Task: estimate the PBE result for Hg2MgZn3Se6 [Cm].
Answer: directionally averaged hole effective mass (harmonic mean) 0.166 m_e and total energy with respect to the P1 configuration with 50% unlike-atom pairs -0.038 meV per atom

Task: estimate the PBEsol result for NaSr2O6Br [Fm-3m] (remark: doubtful).
Answer: directionally averaged hole effective mass (harmonic mean) 1.413 m_e